We ran binary-encounter-Bethe (BEB) theory on Hartree-Fock orbitals with an ωB97M-V threshold on gaseous IrOBr (name: bromooxoiridium) (remark: not checked against measurements; Hartree-Fock's electronic state may differ from DFT's) and found that its electron-impact total ionization cross section (TICS) at 10 eV is 0.00953 Å², its electron-impact total ionization cross section (TICS) at 12 eV is 0.277 Å², its electron-impact total ionization cross section (TICS) at 15 eV is 1.38 Å², its electron-impact total ionization cross section (TICS) at 20 eV is 3.59 Å², its electron-impact total ionization cross section (TICS) at 30 eV is 6.64 Å² and its electron-impact total ionization cross section (TICS) at 50 eV is 9.15 Å². When gaseous SnH2Cl (name: chlorodihydridotin) is calculated with binary-encounter-Bethe (BEB) theory on Hartree-Fock orbitals with an ωB97M-V threshold (remark: not checked against measurements), the electron-impact total ionization cross section (TICS) at 10 eV is 0.183 Å², the electron-impact total ionization cross section (TICS) at 12 eV is 0.493 Å², the electron-impact total ionization cross section (TICS) at 15 eV is 1.74 Å², the electron-impact total ionization cross section (TICS) at 20 eV is 3.88 Å², the electron-impact total ionization cross section (TICS) at 30 eV is 6.46 Å² and the electron-impact total ionization cross section (TICS) at 50 eV is 8.05 Å². We ran binary-encounter-Bethe (BEB) theory on Hartree-Fock orbitals with an ωB97M-V threshold on gaseous GeCl2Br (name: bromodichlorogermyl radical) (remark: not checked against measurements) and found that its electron-impact total ionization cross section (TICS) at 10 eV is 0.0542 Å², its electron-impact total ionization cross section (TICS) at 12 eV is 0.262 Å², its electron-impact total ionization cross section (TICS) at 15 eV is 1.76 Å², its electron-impact total ionization cross section (TICS) at 20 eV is 5.08 Å², its electron-impact total ionization cross section (TICS) at 30 eV is 9.27 Å² and its electron-impact total ionization cross section (TICS) at 50 eV is 12.4 Å². We ran binary-encounter-Bethe (BEB) theory on Hartree-Fock orbitals with an ωB97M-V threshold on gaseous VO(OiPr)3 (name: triisopropoxooxovanadium) (remark: not checked against measurements; Hartree-Fock's electronic state may differ from DFT's) and found that its electron-impact total ionization cross section (TICS) at 10 eV is 0.0378 Å², its electron-impact total ionization cross section (TICS) at 12 eV is 0.259 Å², its electron-impact total ionization cross section (TICS) at 15 eV is 1.84 Å², its electron-impact total ionization cross section (TICS) at 20 eV is 8.04 Å², its electron-impact total ionization cross section (TICS) at 30 eV is 18.3 Å² and its electron-impact total ionization cross section (TICS) at 50 eV is 27.9 Å². When gaseous TiCl2(NH2) (name: amidodichlorotitanium) is calculated with binary-encounter-Bethe (BEB) theory on Hartree-Fock orbitals with an ωB97M-V threshold (remark: not checked against measurements; Hartree-Fock's electronic state may differ from DFT's), the electron-impact total ionization cross section (TICS) at 10 eV is 0.131 Å², the electron-impact total ionization cross section (TICS) at 12 eV is 0.310 Å², the electron-impact total ionization cross section (TICS) at 15 eV is 1.66 Å², the electron-impact total ionization cross section (TICS) at 20 eV is 4.55 Å², the electron-impact total ionization cross section (TICS) at 30 eV is 8.28 Å² and the electron-impact total ionization cross section (TICS) at 50 eV is 11.3 Å². When gaseous InI3 (name: indium triiodide) is calculated with binary-encounter-Bethe (BEB) theory on Hartree-Fock orbitals with an ωB97M-V threshold (remark: not checked against measurements), the electron-impact total ionization cross section (TICS) at 10 eV is 0.0804 Å², the electron-impact total ionization cross section (TICS) at 12 eV is 1.71 Å², the electron-impact total ionization cross section (TICS) at 15 eV is 5.49 Å², the electron-impact total ionization cross section (TICS) at 20 eV is 10.4 Å², the electron-impact total ionization cross section (TICS) at 30 eV is 15.5 Å² and the electron-impact total ionization cross section (TICS) at 50 eV is 18.5 Å². When gaseous GaI2 (name: gallium diiodide) is calculated with binary-encounter-Bethe (BEB) theory on Hartree-Fock orbitals with an ωB97M-V threshold (remark: not checked against measurements), the electron-impact total ionization cross section (TICS) at 10 eV is 0.249 Å², the electron-impact total ionization cross section (TICS) at 12 eV is 1.61 Å², the electron-impact total ionization cross section (TICS) at 15 eV is 4.33 Å², the electron-impact total ionization cross section (TICS) at 20 eV is 7.84 Å², the electron-impact total ionization cross section (TICS) at 30 eV is 11.5 Å² and the electron-impact total ionization cross section (TICS) at 50 eV is 13.5 Å². We ran binary-encounter-Bethe (BEB) theory on Hartree-Fock orbitals with an ωB97M-V threshold on gaseous HfI4 (name: hafnium tetraiodide) (remark: not checked against measurements; Hartree-Fock's electronic state may differ from DFT's) and found that its electron-impact total ionization cross section (TICS) at 10 eV is 0.289 Å², its electron-impact total ionization cross section (TICS) at 12 eV is 2.08 Å², its electron-impact total ionization cross section (TICS) at 15 eV is 7.16 Å², its electron-impact total ionization cross section (TICS) at 20 eV is 13.7 Å², its electron-impact total ionization cross section (TICS) at 30 eV is 20.5 Å² and its electron-impact total ionization cross section (TICS) at 50 eV is 24.1 Å². We ran binary-encounter-Bethe (BEB) theory on Hartree-Fock orbitals with an ωB97M-V threshold on gaseous AlMe2(CH2tBu) (name: dimethyl(neopentyl)aluminium) (remark: not checked against measurements) and found that its electron-impact total ionization cross section (TICS) at 10 eV is 0.148 Å², its electron-impact total ionization cross section (TICS) at 12 eV is 0.668 Å², its electron-impact total ionization cross section (TICS) at 15 eV is 2.56 Å², its electron-impact total ionization cross section (TICS) at 20 eV is 7.84 Å², its electron-impact total ionization cross section (TICS) at 30 eV is 15.3 Å² and its electron-impact total ionization cross section (TICS) at 50 eV is 21.3 Å². When gaseous IMe (name: 1,3-dimethylimidazol-2-ylidene) is calculated with binary-encounter-Bethe (BEB) theory on Hartree-Fock orbitals with an ωB97M-V threshold (remark: not checked against measurements), the electron-impact total ionization cross section (TICS) at 10 eV is 0.403 Å², the electron-impact total ionization cross section (TICS) at 12 eV is 1.19 Å², the electron-impact total ionization cross section (TICS) at 15 eV is 2.41 Å², the electron-impact total ionization cross section (TICS) at 20 eV is 5.24 Å², the electron-impact total ionization cross section (TICS) at 30 eV is 9.90 Å² and the electron-impact total ionization cross section (TICS) at 50 eV is 14.0 Å². We ran binary-encounter-Bethe (BEB) theory on Hartree-Fock orbitals with an ωB97M-V threshold on gaseous In(CF3) (name: (trifluoromethyl)indium) (remark: not checked against measurements) and found that its electron-impact total ionization cross section (TICS) at 10 eV is 0.228 Å², its electron-impact total ionization cross section (TICS) at 12 eV is 0.596 Å², its electron-impact total ionization cross section (TICS) at 15 eV is 1.16 Å², its electron-impact total ionization cross section (TICS) at 20 eV is 2.20 Å², its electron-impact total ionization cross section (TICS) at 30 eV is 4.38 Å² and its electron-impact total ionization cross section (TICS) at 50 eV is 6.92 Å². We ran binary-encounter-Bethe (BEB) theory on Hartree-Fock orbitals with an ωB97M-V threshold on gaseous Ga(hfac) (name: (hexafluoroacetylacetonato)gallium) (remark: not checked against measurements) and found that its electron-impact total ionization cross section (TICS) at 10 eV is 0.0104 Å², its electron-impact total ionization cross section (TICS) at 12 eV is 0.441 Å², its electron-impact total ionization cross section (TICS) at 15 eV is 1.24 Å², its electron-impact total ionization cross section (TICS) at 20 eV is 3.05 Å², its electron-impact total ionization cross section (TICS) at 30 eV is 7.99 Å² and its electron-impact total ionization cross section (TICS) at 50 eV is 13.9 Å². When gaseous SiF(OH)2 (name: fluorodihydroxosilicon) is calculated with binary-encounter-Bethe (BEB) theory on Hartree-Fock orbitals with an ωB97M-V threshold (remark: not checked against measurements), the electron-impact total ionization cross section (TICS) at 10 eV is 0.106 Å², the electron-impact total ionization cross section (TICS) at 12 eV is 0.287 Å², the electron-impact total ionization cross section (TICS) at 15 eV is 0.538 Å², the electron-impact total ionization cross section (TICS) at 20 eV is 1.51 Å², the electron-impact total ionization cross section (TICS) at 30 eV is 3.64 Å² and the electron-impact total ionization cross section (TICS) at 50 eV is 5.76 Å². When gaseous Ta(iPr)Cl4 (name: tetrachloro(isopropyl)tantalum) is calculated with binary-encounter-Bethe (BEB) theory on Hartree-Fock orbitals with an ωB97M-V threshold (remark: not checked against measurements; Hartree-Fock's electronic state may differ from DFT's), the electron-impact total ionization cross section (TICS) at 10 eV is 0.000119 Å², the electron-impact total ionization cross section (TICS) at 12 eV is 0.265 Å², the electron-impact total ionization cross section (TICS) at 15 eV is 2.11 Å², the electron-impact total ionization cross section (TICS) at 20 eV is 7.72 Å², the electron-impact total ionization cross section (TICS) at 30 eV is 15.5 Å² and the electron-impact total ionization cross section (TICS) at 50 eV is 22.0 Å². We ran binary-encounter-Bethe (BEB) theory on Hartree-Fock orbitals with an ωB97M-V threshold on gaseous RuH2(PF3)2 (name: dihydridobis(trifluorophosphine)ruthenium) (remark: not checked against measurements; Hartree-Fock's electronic state may differ from DFT's) and found that its electron-impact total ionization cross section (TICS) at 10 eV is 0.122 Å², its electron-impact total ionization cross section (TICS) at 12 eV is 0.423 Å², its electron-impact total ionization cross section (TICS) at 15 eV is 1.51 Å², its electron-impact total ionization cross section (TICS) at 20 eV is 3.64 Å², its electron-impact total ionization cross section (TICS) at 30 eV is 8.38 Å² and its electron-impact total ionization cross section (TICS) at 50 eV is 13.3 Å². We ran binary-encounter-Bethe (BEB) theory on Hartree-Fock orbitals with an ωB97M-V threshold on gaseous Ga(OEt)3 (name: triethoxogallium) (remark: not checked against measurements) and found that its electron-impact total ionization cross section (TICS) at 10 eV is 0.00533 Å², its electron-impact total ionization cross section (TICS) at 12 eV is 0.394 Å², its electron-impact total ionization cross section (TICS) at 15 eV is 1.90 Å², its electron-impact total ionization cross section (TICS) at 20 eV is 6.36 Å², its electron-impact total ionization cross section (TICS) at 30 eV is 13.7 Å² and its electron-impact total ionization cross section (TICS) at 50 eV is 20.6 Å².